gaseous AlCl2(hmds), name: (bis(trimethylsilyl)amido)dichloroaluminium by ωB97X-D3(BJ) → central atom–ligand distance d(Al–Cl) 2.089 Å, interatomic distance d(Al-N) 1.762 Å, θ_Cl-Al-Cl 116 degrees, θ(Cl–Al–N) 122 degrees
I-modified H-Si(111) (originally one H on each top Si, 0.9 I/nm² in place of H), recoil ejection of I from the surface, one trajectory with 4.247 eV imparted along the outward normal to the topmost atom, I, held to the surface by 1 I-Si bond, 1.15 nm² surface cell at 0 K by r2SCAN molecular dynamics → kinetic energy of I along the surface normal at t = 20.59 fs 3.58 eV, kinetic energy of I along the surface normal at t = 44.79 fs 2.55 eV, kinetic energy of I along the surface normal at t = 73.39 fs 1.60 eV, kinetic energy of I along the surface normal at t = 108.59 fs 0.89 eV, kinetic energy of I along the surface normal at t = 156.99 fs 0.60 eV
Hf(NEtMe)4 adsorbed on bare Ti(0001), coverage 0.64 per nm², intact by rev-vdW-DF2 (remark: the same calculation in r2SCAN+rVV10 missed its lab check; at best metastable, as a reacted form is lower in r2SCAN+rVV10) → adsorption energy, negative when adsorption is favourable -3.16 eV
reaction Ir(MeCp)(cod)* → Ir(cod)* + (MeCp)* on Ir(111) precovered with 5.6 CO per nm², 1.61 nm² cell, cod: 1,5-cyclooctadiene by harmonic transition-state theory on rev-vdW-DF2 (remark: this method missed its lab check on clean surfaces' barriers; DFT didn't follow the whole path; may be too fast, as any rise to the separated fragments isn't counted) → log10 of the forward rate constant in s⁻¹ at 200 °C -0.6, log10 of the forward rate constant in s⁻¹ at 300 °C 1.7, log10 of the forward rate constant in s⁻¹ at 400 °C 3.3, base-10 logarithm of the reaction probability per incident gas molecule at 300 °C, if not blocked by the layer -7.8
bare beta-Ga2O3(010), reaction GaCl3* + NMe3(g) → GaCl3(NMe3)* at a top Ga atom (originally bonded to 3 O), surface area of 1.37 nm² per cell by HSE06-D3(BJ)//r2SCAN+rVV10 (remark: not checked against measurements; a state may be metastable; the surface is metastable, as it has a lower form) → reaction energy of ligand uptake -0.80 eV
bare (11-20) face of 4H-SiC, C atom (in C2H5; bonded to 3 H and C) of reacted ZnEt2 (split into C2H5Zn (on C and Si) and C2H5 (on Si)), surface coverage 0.93 nm⁻² by r2SCAN ΔSCF on r2SCAN+rVV10 geometries (remark: not checked against measurements; other products may be lower) → C 1s binding energy shift vs. C bonded to 3 H and C in gas-phase DEZ -0.12 eV, initial-state part of the C 1s shift (relative to C bonded to 3 H and C in gaseous ZnEt2) 1.44 eV, final-state (screening) part of the C 1s shift relative to C bonded to 3 H and C in gaseous ZnEt2 -1.56 eV
reaction Ru(EtCp)2* → Ru(cyclo[C(CHCH3)CHCHCHCH])(EtCp)* + H* on Ru(0001) precovered with 3.8 CO per nm², in-plane cell area 1.59 nm² by harmonic transition-state theory on rev-vdW-DF2 (remark: this method missed its lab check on clean surfaces' barriers; may be too fast, as any rise to the separated fragments isn't counted) → log10 of the forward rate constant in s⁻¹ at 200 °C 9.5, log10 of the forward rate constant in s⁻¹ at 300 °C 10.1, log10 of the forward rate constant in s⁻¹ at 400 °C 10.5
fluorinated bixbyite Y2O3(111) with 3.1 bridging F per nm², recoil ejection of O from the surface, primary knock-on atom O, 1.78 Å deeper than the outermost atom, 4 O–Y bonds to the slab, directed along the normal toward vacuum, 1.94 nm² cell, 0 K by r2SCAN molecular dynamics (remark: not checked against measurements) → residual outward Ek of escaped O (est., E_recoil = 12.23 eV) 0.63 eV, residual outward Ek of escaped O (est., E_recoil = 14.09 eV) 2.68 eV